With PET-MAD-S 1.6 (machine-learned potential), we obtain for δ1-MoN (+1% uniaxial strain along [1-100]) a strain energy of 0.986 meV per atom and a uniaxial normal stress (compression negative) of 3.148 GPa.